formula & symmetry & theory & volume per atom [Å^3/atom] \\
\hline
monoclinic C$_{12}$H$_{10}$N$_{4}$O$_{6}$ & C2/c, monoclinic & r2SCAN+rVV10 & 9.7 \\